Relaxed structures from a DFT study of EtSH adsorbed on bare tetragonal SrTiO3(001), SrO-ended

They can include metastable forms and reference structures, such as a clean host or a free molecule. Learned potentials proposed many of the starting structures, and made any amorphous part.

A slab (C2H6O56SSr24Ti16), relaxed in r2SCAN+rVV10 with the first 40 atoms held:
105
Lattice="11.0046 0 0 0 11.0046 0 0 0 29" pbc="T T F"
O 5.495 0.001 5
O 10.998 0.001 5
O 2.754 2.752 5
O 8.257 2.752 5
O 5.495 5.503 5
O 10.998 5.503 5
O 2.754 8.255 5
O 8.257 8.255 5
Sr 2.751 0.003 5.193
Sr 8.253 0.003 5.193
Sr 5.499 2.754 5.193
Sr 11.001 2.754 5.193
Sr 2.751 5.505 5.193
Sr 8.253 5.505 5.193
Sr 5.499 8.256 5.193
Sr 11.001 8.256 5.193
Ti 5.501 0.002 6.918
Ti 11.003 0.002 6.918
Ti 2.749 2.753 6.918
Ti 8.252 2.753 6.918
Ti 5.501 5.505 6.918
Ti 11.003 5.505 6.918
Ti 2.749 8.256 6.918
Ti 8.252 8.256 6.918
O 4.061 1.313 6.957
O 9.564 1.313 6.957
O 1.31 1.441 6.95
O 6.812 1.441 6.95
O 4.188 4.064 6.958
O 9.69 4.064 6.958
O 1.437 4.192 6.951
O 6.939 4.192 6.951
O 4.061 6.816 6.957
O 9.564 6.816 6.957
O 1.31 6.943 6.95
O 6.812 6.943 6.95
O 4.188 9.567 6.958
O 9.69 9.567 6.958
O 1.437 9.694 6.951
O 6.939 9.694 6.951
O 0.004 0.002 8.917
Sr 2.744 0.003 8.916
O 5.513 0.013 8.922
Sr 8.252 0.004 8.924
O 2.747 2.747 8.92
O 8.237 2.74 8.918
Sr 5.502 2.754 8.92
Sr 11.002 2.752 8.919
O 0.01 5.509 8.914
Sr 2.748 5.503 8.917
O 5.506 5.504 8.916
Sr 8.252 5.504 8.917
O 2.738 8.249 8.914
Sr 5.502 8.254 8.916
O 8.248 8.255 8.915
Sr 11.002 8.255 8.916
O 4.063 9.685 10.85
Ti 5.499 0 10.913
Ti 10.998 0.003 10.917
O 1.43 1.321 10.886
O 6.931 1.319 10.93
O 4.183 1.432 10.891
O 9.684 1.433 10.876
Ti 2.75 2.752 10.918
Ti 8.254 2.754 10.924
O 1.319 4.072 10.882
O 6.821 4.073 10.883
O 4.067 4.186 10.874
O 9.574 4.189 10.853
Ti 5.502 5.504 10.912
Ti 11.002 5.503 10.911
O 1.431 6.823 10.886
O 6.932 6.823 10.881
O 4.18 6.935 10.871
O 9.685 6.938 10.875
Ti 2.749 8.255 10.908
Ti 8.251 8.258 10.916
O 1.315 9.573 10.881
O 6.82 9.574 10.878
O 9.569 9.689 10.879
Sr 11 2.757 12.642
Sr 2.751 5.505 12.636
Sr 8.261 5.503 12.638
Sr 5.498 8.246 12.63
Sr 11.001 8.253 12.637
Sr 2.741 10.992 12.629
Sr 5.495 2.78 12.657
Sr 8.255 11 12.675
O 2.753 2.76 12.842
O 8.305 2.793 12.828
O 5.491 5.506 12.831
O 10.993 5.501 12.831
O 2.762 8.264 12.833
O 8.257 8.255 12.833
O 5.457 10.936 12.838
O 10.999 11.002 12.836
H 3.464 1.671 15.054
H 4.841 10.558 15.06
S 6.41 1.223 15.279
C 4.951 0.294 15.854
C 3.703 1.149 15.988
H 2.847 0.526 16.269
H 6.664 1.869 16.436
H 3.824 1.91 16.761
H 5.203 10.79 16.785

A slab (C2H6O56SSr24Ti16), relaxed in r2SCAN+rVV10 with the first 40 atoms held:
105
Lattice="11.0046 0 0 0 11.0046 0 0 0 29" pbc="T T F"
O 5.495 0.001 5
O 10.998 0.001 5
O 2.754 2.752 5
O 8.257 2.752 5
O 5.495 5.503 5
O 10.998 5.503 5
O 2.754 8.255 5
O 8.257 8.255 5
Sr 2.751 0.003 5.193
Sr 8.253 0.003 5.193
Sr 5.499 2.754 5.193
Sr 11.001 2.754 5.193
Sr 2.751 5.505 5.193
Sr 8.253 5.505 5.193
Sr 5.499 8.256 5.193
Sr 11.001 8.256 5.193
Ti 5.501 0.002 6.918
Ti 11.003 0.002 6.918
Ti 2.749 2.753 6.918
Ti 8.252 2.753 6.918
Ti 5.501 5.505 6.918
Ti 11.003 5.505 6.918
Ti 2.749 8.256 6.918
Ti 8.252 8.256 6.918
O 4.061 1.313 6.957
O 9.564 1.313 6.957
O 1.31 1.441 6.95
O 6.812 1.441 6.95
O 4.188 4.064 6.958
O 9.69 4.064 6.958
O 1.437 4.192 6.951
O 6.939 4.192 6.951
O 4.061 6.816 6.957
O 9.564 6.816 6.957
O 1.31 6.943 6.95
O 6.812 6.943 6.95
O 4.188 9.567 6.958
O 9.69 9.567 6.958
O 1.437 9.694 6.951
O 6.939 9.694 6.951
Sr 2.749 0.001 8.918
Sr 8.254 0.003 8.923
O 2.752 2.757 8.914
Sr 5.499 2.752 8.916
O 8.248 2.752 8.915
Sr 11.003 2.754 8.918
O 0.002 5.505 8.916
Sr 2.748 5.505 8.916
O 5.497 5.498 8.914
Sr 8.253 5.503 8.915
Sr 0 8.257 8.922
O 2.745 8.257 8.918
Sr 5.497 8.258 8.918
O 8.256 8.264 8.921
O 5.505 11.002 8.919
O 10.997 10.995 8.919
Ti 0 0.004 10.923
Ti 5.5 0.004 10.918
O 1.43 1.326 10.858
O 6.923 1.329 10.878
O 4.177 1.428 10.878
O 9.678 1.429 10.878
Ti 2.747 2.754 10.911
Ti 8.251 2.755 10.911
O 1.322 4.076 10.879
O 6.824 4.077 10.877
O 4.074 4.179 10.882
O 9.575 4.18 10.874
Ti 5.499 5.507 10.907
Ti 11.002 5.509 10.916
O 1.427 6.825 10.882
O 6.925 6.824 10.855
O 4.175 6.93 10.874
O 9.682 6.934 10.879
Ti 2.742 8.258 10.918
Ti 8.248 8.256 10.913
O 1.318 9.574 10.886
O 6.825 9.578 10.89
O 4.072 9.682 10.883
O 9.573 9.68 10.923
Sr 2.745 0.011 12.64
Sr 0.001 2.756 12.639
Sr 5.497 2.758 12.635
Sr 2.749 5.505 12.637
Sr 8.246 5.498 12.627
Sr 5.487 8.247 12.63
Sr 8.251 0.033 12.659
Sr 11 8.254 12.672
O 0.042 0.04 12.829
O 5.5 0.006 12.841
O 2.746 2.748 12.832
O 8.25 2.754 12.831
O 5.506 5.513 12.833
O 11.003 5.501 12.833
O 2.753 8.247 12.836
O 8.214 8.188 12.837
H 7.593 7.8 15.059
H 6.209 9.913 15.051
S 9.152 9.476 15.288
C 7.696 8.54 15.856
C 6.442 9.387 15.984
H 5.587 8.76 16.256
H 9.401 10.116 16.451
H 7.945 8.031 16.787
H 6.552 10.146 16.762

A slab (C2H6O56SSr24Ti16), relaxed in r2SCAN+rVV10 with the first 40 atoms held:
105
Lattice="11.0046 0 0 0 11.0046 0 0 0 29" pbc="T T F"
O 5.495 0.001 5
O 10.998 0.001 5
O 2.754 2.752 5
O 8.257 2.752 5
O 5.495 5.503 5
O 10.998 5.503 5
O 2.754 8.255 5
O 8.257 8.255 5
Sr 2.751 0.003 5.193
Sr 8.253 0.003 5.193
Sr 5.499 2.754 5.193
Sr 11.001 2.754 5.193
Sr 2.751 5.505 5.193
Sr 8.253 5.505 5.193
Sr 5.499 8.256 5.193
Sr 11.001 8.256 5.193
Ti 5.501 0.002 6.918
Ti 11.003 0.002 6.918
Ti 2.749 2.753 6.918
Ti 8.252 2.753 6.918
Ti 5.501 5.505 6.918
Ti 11.003 5.505 6.918
Ti 2.749 8.256 6.918
Ti 8.252 8.256 6.918
O 4.061 1.313 6.957
O 9.564 1.313 6.957
O 1.31 1.441 6.95
O 6.812 1.441 6.95
O 4.188 4.064 6.958
O 9.69 4.064 6.958
O 1.437 4.192 6.951
O 6.939 4.192 6.951
O 4.061 6.816 6.957
O 9.564 6.816 6.957
O 1.31 6.943 6.95
O 6.812 6.943 6.95
O 4.188 9.567 6.958
O 9.69 9.567 6.958
O 1.437 9.694 6.951
O 6.939 9.694 6.951
O 0.016 0.015 8.922
Sr 2.747 0.003 8.924
O 5.506 0.005 8.916
Sr 8.251 0.003 8.917
O 2.733 2.739 8.924
O 8.248 2.747 8.918
Sr 5.499 2.752 8.918
Sr 11.003 2.752 8.921
O 0.007 5.502 8.916
Sr 2.749 5.504 8.917
O 5.512 5.509 8.912
Sr 8.25 5.505 8.916
O 8.24 8.248 8.911
Sr 0 8.257 8.917
O 2.743 8.252 8.916
Sr 5.5 8.255 8.915
O 4.077 4.183 10.849
O 9.572 9.678 10.846
Ti 5.499 0.001 10.915
O 1.424 1.327 10.945
O 6.927 1.325 10.885
O 4.175 1.425 10.881
O 9.68 1.427 10.885
Ti 2.75 2.754 10.924
Ti 8.25 2.752 10.915
O 1.322 4.075 10.89
O 6.825 4.076 10.879
O 9.573 4.181 10.871
Ti 5.499 5.502 10.908
Ti 11.003 5.505 10.912
O 1.425 6.827 10.883
O 6.928 6.827 10.883
O 4.177 6.929 10.874
O 9.678 6.93 10.869
Ti 2.75 8.255 10.913
Ti 8.252 8.256 10.906
O 1.325 9.58 10.881
O 6.825 9.578 10.877
O 4.078 9.677 10.871
Ti 11.001 11.003 10.924
Sr 5.499 2.757 12.639
Sr 2.759 5.501 12.635
Sr 8.251 5.506 12.633
Sr 10.996 8.249 12.631
Sr 5.502 8.252 12.632
Sr 8.251 10.997 12.635
Sr 10.977 2.78 12.654
Sr 2.767 10.985 12.662
O 2.821 2.813 12.842
O 8.258 2.76 12.837
O 5.493 5.499 12.83
O 10.987 5.506 12.831
O 2.76 8.257 12.834
O 8.262 8.26 12.829
O 10.944 10.935 12.836
O 5.498 10.995 12.833
S 1.469 1.528 15.157
H 10.333 10.68 15.177
H 9.593 1.133 15.838
H 2.322 2.293 15.856
C 10.227 0.278 16.084
C 0.587 0.747 16.564
H 9.731 10.695 16.86
H 1.182 10.914 16.929
H 0.497 1.482 17.362

A slab (C2H6O56SSr24Ti16), relaxed in r2SCAN+rVV10 with the first 40 atoms held:
105
Lattice="11.0046 0 0 0 11.0046 0 0 0 29" pbc="T T F"
O 5.495 0.001 5
O 10.998 0.001 5
O 2.754 2.752 5
O 8.257 2.752 5
O 5.495 5.503 5
O 10.998 5.503 5
O 2.754 8.255 5
O 8.257 8.255 5
Sr 2.751 0.003 5.193
Sr 8.253 0.003 5.193
Sr 5.499 2.754 5.193
Sr 11.001 2.754 5.193
Sr 2.751 5.505 5.193
Sr 8.253 5.505 5.193
Sr 5.499 8.256 5.193
Sr 11.001 8.256 5.193
Ti 5.501 0.002 6.918
Ti 11.003 0.002 6.918
Ti 2.749 2.753 6.918
Ti 8.252 2.753 6.918
Ti 5.501 5.505 6.918
Ti 11.003 5.505 6.918
Ti 2.749 8.256 6.918
Ti 8.252 8.256 6.918
O 4.061 1.313 6.957
O 9.564 1.313 6.957
O 1.31 1.441 6.95
O 6.812 1.441 6.95
O 4.188 4.064 6.958
O 9.69 4.064 6.958
O 1.437 4.192 6.951
O 6.939 4.192 6.951
O 4.061 6.816 6.957
O 9.564 6.816 6.957
O 1.31 6.943 6.95
O 6.812 6.943 6.95
O 4.188 9.567 6.958
O 9.69 9.567 6.958
O 1.437 9.694 6.951
O 6.939 9.694 6.951
Sr 2.755 0.007 8.92
Sr 8.249 0.054 8.924
O 2.729 2.735 8.893
O 8.242 2.748 8.911
Sr 0.004 2.757 8.92
Sr 5.5 2.756 8.928
Sr 2.745 5.505 8.924
Sr 8.249 5.453 8.936
O 10.99 5.53 8.916
O 5.56 5.556 8.926
Sr 0.047 8.246 8.927
O 2.744 8.244 8.91
Sr 5.449 8.259 8.93
O 5.536 10.984 8.918
O 11 11.001 8.904
O 8.201 8.214 8.968
O 4.191 1.441 10.85
O 4.051 4.187 10.782
Ti 8.253 8.255 10.818
Ti 0.006 0.003 10.903
O 1.436 1.314 10.854
O 6.941 1.312 10.89
O 9.688 1.437 10.863
Ti 2.76 2.76 10.884
Ti 8.251 2.753 10.924
O 1.31 4.067 10.857
O 6.826 4.071 10.883
O 9.571 4.183 10.866
Ti 10.995 5.502 10.939
O 1.438 6.817 10.89
O 4.198 6.954 10.889
O 9.681 6.959 10.937
Ti 2.754 8.251 10.923
O 1.307 9.565 10.861
O 4.053 9.702 10.857
O 9.551 9.69 10.864
Ti 5.503 10.996 10.94
Ti 5.502 5.502 10.958
O 6.821 9.545 10.97
O 6.968 6.842 11.122
Sr 2.747 0.024 12.639
Sr 0.025 2.741 12.636
Sr 8.293 0.047 12.668
Sr 5.471 2.744 12.666
Sr 2.751 5.459 12.659
Sr 0.054 8.278 12.667
O 0.02 0.022 12.81
O 5.443 0.029 12.832
O 2.758 2.76 12.802
O 8.279 2.751 12.831
O 5.342 5.337 12.795
Sr 8.259 5.391 12.781
O 0.012 5.46 12.832
O 2.747 8.287 12.827
Sr 5.395 8.258 12.764
O 8.54 8.523 13.012
H 8.021 8.022 13.683
S 6.845 6.891 15.085
H 7.033 9.87 15.269
H 8.781 8.142 15.854
C 7.746 8.042 16.194
C 7.091 9.413 16.263
H 6.068 9.332 16.634
H 7.643 10.092 16.922
H 7.78 7.597 17.19

A slab (C2H6O56SSr24Ti16), relaxed in r2SCAN+rVV10 with the first 40 atoms held:
105
Lattice="11.0046 0 0 0 11.0046 0 0 0 29" pbc="T T F"
O 5.495 0.001 5
O 10.998 0.001 5
O 2.754 2.752 5
O 8.257 2.752 5
O 5.495 5.503 5
O 10.998 5.503 5
O 2.754 8.255 5
O 8.257 8.255 5
Sr 2.751 0.003 5.193
Sr 8.253 0.003 5.193
Sr 5.499 2.754 5.193
Sr 11.001 2.754 5.193
Sr 2.751 5.505 5.193
Sr 8.253 5.505 5.193
Sr 5.499 8.256 5.193
Sr 11.001 8.256 5.193
Ti 5.501 0.002 6.918
Ti 11.003 0.002 6.918
Ti 2.749 2.753 6.918
Ti 8.252 2.753 6.918
Ti 5.501 5.505 6.918
Ti 11.003 5.505 6.918
Ti 2.749 8.256 6.918
Ti 8.252 8.256 6.918
O 4.061 1.313 6.957
O 9.564 1.313 6.957
O 1.31 1.441 6.95
O 6.812 1.441 6.95
O 4.188 4.064 6.958
O 9.69 4.064 6.958
O 1.437 4.192 6.951
O 6.939 4.192 6.951
O 4.061 6.816 6.957
O 9.564 6.816 6.957
O 1.31 6.943 6.95
O 6.812 6.943 6.95
O 4.188 9.567 6.958
O 9.69 9.567 6.958
O 1.437 9.694 6.951
O 6.939 9.694 6.951
Sr 2.799 0.004 8.935
O 5.507 0.01 8.91
Sr 8.201 0.004 8.923
O 2.694 2.696 8.927
O 8.27 2.723 8.917
Sr 5.497 2.753 8.929
Sr 10.998 2.804 8.93
O 0.011 5.506 8.911
Sr 2.747 5.507 8.924
O 5.521 5.52 8.893
Sr 8.247 5.498 8.919
Sr 0.006 8.204 8.928
Sr 5.496 8.247 8.92
O 2.717 8.27 8.917
O 8.255 8.26 8.904
O 0.046 0.046 8.968
Ti -0.001 -0.001 10.818
O 4.066 4.201 10.783
Ti 5.501 0 10.92
O 6.942 1.312 10.885
O 4.182 1.428 10.886
Ti 8.261 2.75 10.94
O 1.295 4.052 10.89
O 6.812 4.061 10.855
O 9.554 4.201 10.86
Ti 0.002 5.496 10.928
Ti 5.492 5.492 10.884
O 1.437 6.813 10.893
O 6.939 6.817 10.854
O 4.186 6.942 10.852
O 9.694 6.946 10.862
Ti 8.25 8.246 10.903
Ti 2.75 8.261 10.939
O 1.294 9.577 10.947
O 6.818 9.569 10.863
O 4.073 9.685 10.861
O 9.569 9.707 10.863
O 9.714 1.434 10.96
Ti 2.749 2.751 10.959
O 1.412 1.283 11.124
Sr 8.229 5.504 12.639
Sr 5.511 8.226 12.635
Sr 5.505 2.781 12.666
Sr 2.793 5.504 12.662
Sr 10.973 8.203 12.673
Sr 8.201 10.968 12.663
Sr 0 2.841 12.77
O 8.227 2.802 12.832
O 2.907 2.921 12.796
O 5.492 5.497 12.802
O 10.97 5.502 12.83
O 2.801 8.239 12.832
O 8.233 8.233 12.81
Sr 2.876 10.993 12.775
O 5.507 10.979 12.828
O 10.719 10.734 13.011
H 0.239 0.223 13.683
S 1.411 1.354 15.088
H 1.246 9.378 15.263
H 10.485 0.088 15.847
C 0.514 0.194 16.19
C 1.178 9.832 16.258
H 2.199 9.92 16.635
H 0.627 9.147 16.912
H 0.475 0.636 17.187

A slab (C2H6O56SSr24Ti16), relaxed in r2SCAN+rVV10 with the first 40 atoms held:
105
Lattice="11.0046 0 0 0 11.0046 0 0 0 29" pbc="T T F"
O 5.495 0.001 5
O 10.998 0.001 5
O 2.754 2.752 5
O 8.257 2.752 5
O 5.495 5.503 5
O 10.998 5.503 5
O 2.754 8.255 5
O 8.257 8.255 5
Sr 2.751 0.003 5.193
Sr 8.253 0.003 5.193
Sr 5.499 2.754 5.193
Sr 11.001 2.754 5.193
Sr 2.751 5.505 5.193
Sr 8.253 5.505 5.193
Sr 5.499 8.256 5.193
Sr 11.001 8.256 5.193
Ti 5.501 0.002 6.918
Ti 11.003 0.002 6.918
Ti 2.749 2.753 6.918
Ti 8.252 2.753 6.918
Ti 5.501 5.505 6.918
Ti 11.003 5.505 6.918
Ti 2.749 8.256 6.918
Ti 8.252 8.256 6.918
O 4.061 1.313 6.957
O 9.564 1.313 6.957
O 1.31 1.441 6.95
O 6.812 1.441 6.95
O 4.188 4.064 6.958
O 9.69 4.064 6.958
O 1.437 4.192 6.951
O 6.939 4.192 6.951
O 4.061 6.816 6.957
O 9.564 6.816 6.957
O 1.31 6.943 6.95
O 6.812 6.943 6.95
O 4.188 9.567 6.958
O 9.69 9.567 6.958
O 1.437 9.694 6.951
O 6.939 9.694 6.951
Sr 2.801 0.007 8.929
O 2.719 2.731 8.917
O 8.251 2.744 8.905
Sr 0.001 2.803 8.922
Sr 5.495 2.757 8.919
O 0.009 5.502 8.91
Sr 2.751 5.506 8.928
O 5.519 5.488 8.894
Sr 8.243 5.506 8.92
Sr 0.001 8.207 8.935
O 2.691 8.304 8.925
Sr 5.504 8.258 8.924
O 8.263 8.282 8.918
O 5.507 10.998 8.912
Sr 8.201 10.998 8.928
O 0.045 10.963 8.966
Ti 11.002 0.001 10.817
O 4.204 6.945 10.789
O 6.951 1.301 10.871
O 9.712 1.444 10.862
O 4.207 1.458 10.863
Ti 2.748 2.741 10.94
Ti 8.244 2.75 10.906
O 1.302 4.056 10.884
O 6.807 4.057 10.857
O 4.052 4.199 10.853
O 9.559 4.193 10.859
Ti 5.489 5.51 10.886
Ti 11.002 5.503 10.918
O 1.432 6.814 10.887
O 6.945 6.811 10.857
O 9.688 6.939 10.862
Ti 8.256 8.253 10.938
O 6.803 9.56 10.895
O 4.042 9.716 10.884
O 9.566 9.718 10.943
Ti 5.493 11.001 10.93
O 1.442 1.282 10.956
Ti 2.747 8.255 10.956
O 1.273 9.584 11.114
Sr 5.5 2.773 12.642
Sr 8.224 5.49 12.636
Sr 8.204 0.019 12.68
Sr 10.967 2.806 12.661
Sr 2.776 5.501 12.666
Sr 5.498 8.211 12.663
O 5.494 0.027 12.832
O 2.797 2.779 12.832
O 8.235 2.774 12.812
O 5.491 5.51 12.804
O 10.974 5.496 12.827
O 2.91 8.112 12.794
Sr 10.986 8.129 12.775
O 8.239 8.206 12.833
Sr 2.83 10.997 12.771
O 10.752 0.284 12.997
H 0.215 10.782 13.701
S 1.327 9.568 15.108
H 9.711 0.223 15.309
H 9.419 9.55 15.808
C 9.852 10.505 16.118
C 0.33 10.351 16.435
H 0.761 0.322 16.672
H 9.299 10.865 16.991
H 0.447 9.73 17.325
